Simulation summary

MACE-MPA-0 (machine-learned potential) run on monoclinic In4NP2As (Pm) finished: heat of formation = -0.1 eV/atom
HSE06 hybrid DFT run on trigonal ScPd2ZnGa2 (P-3m1) finished: calculated energy band gap = 0.0 eV
DFT (PBEsol) run on monoclinic Y2AgP2O (C2/m) finished: lowest zone-center optical phonon frequency (negative if imaginary) = 83.33 cm-1
DFT (PBEsol) run on tetragonal KRb3Sr4As4 (I4mm) finished: calculated energy band gap = 0.8 eV
LAK run on Mn2N (P63/mmc), at 4 GPa finished: V/N = 9 Å^3/atom
DFT (PBEsol) run on TiRu2CN2 (Cm) finished: ⟨dNN⟩ (Ru site, 6-fold coordination) = 2.189 Å
r2SCAN meta-GGA run on ZnGa2SnN4 (I-42m) (remark: without LO-TO splitting) finished: maximum zone-center phonon frequency (no LO-TO splitting) = 673 cm-1
r2SCAN meta-GGA run on SrLaNO (R3m) finished: V/N = 18 Å^3/atom
rVV10 run on Mo2SSe2Te (Pm) finished: heat of formation = -0.6 eV/atom
PET-OMAD-S (machine-learned potential) run on cubic Ag3AsSe4 (P-43m) finished: incompressibility = 55 GPa
TASK run on orthorhombic ordered Mg0.5Hg0.5S (Pmc2_1) finished: average electron effective mass = 0.29 m₀
r2SCAN meta-GGA run on tetragonal Mn2CoAl (P4mm) finished: density of states N(E) averaged over approximately EF ± 0.2 eV = 0.541 states/eV per atom, average electron speed at the Fermi level = 3.108 10⁵ m/s, spin polarization ratio near the Fermi energy = -19.36 %
DFT (PBEsol) run on tetragonal InAl2PAs2 (I-4m2), uniaxial [110] strain of -3% finished: lowest zone-center optical phonon frequency (negative if imaginary) = 59.99 cm-1, average κL at 300 K = 15.96 W/(m·K), lattice thermal conductivity perpendicular to the c axis at 300 K = 18.67 W/(m·K), orientation-averaged phonon thermal conductivity at 300 K for isotopically pure material = 15.98 W/(m·K)
r2SCAN meta-GGA run on rhombohedral InCu2Sn4 (R-3m), biaxially strained by +2% in the (11-20) plane, cell otherwise fixed finished: calculated energy band gap = 0.0 eV
r2SCAN meta-GGA run on trigonal Ba3Al2MoO9 (P-3m1), at a pressure of 4 GPa finished: V/N = 12 Å^3/atom
r2SCAN meta-GGA run on Y3ZnIn2 (P4/mmm) finished: V/N = 25 Å^3/atom
Tersoff (force field) run on wurtzite zinc oxide (P6_3mc), strained +3% in shear between [1-100] and [11-20] finished: lowest zone-center optical phonon frequency (negative if imaginary) = 118.0 cm-1
N12 run on tetragonal AuAlI4 (I-4) finished: heat of formation = -0.4 eV/atom
MACE-MPA-0 (machine-learned potential) run on triclinic Sc3CuO6 (P-1), -1.5% equibiaxial strain in (010) finished: V/N = 11 Å^3/atom
HSE06 hybrid DFT run on monoclinic MgZn2CdTe4 (Pm) finished: calculated Eg^dir = 2.149 eV
HISS+SOC run on monoclinic Li2LuBiTe4 (P2/m) (remark: doubtful) finished: average electron effective mass = 0.41 m₀
vdW-DF-C09 run on orthorhombic germanium telluride (Cmcm) finished: density of states N(E) averaged over approximately EF ± 0.2 eV = 0.234 states/eV per atom, average electron speed at the Fermi level = 4.849 10⁵ m/s
HSE06 hybrid DFT run on hexagonal V2CN (P-6m2) finished: density of states N(E) averaged over approximately EF ± 0.2 eV = 0.432 states/eV per atom, average electron speed at the Fermi level = 5.332 10⁵ m/s
DFT (PBEsol) run on monoclinic SrCaMgS3 (C2/c) finished: calculated Eg^dir = 2.937 eV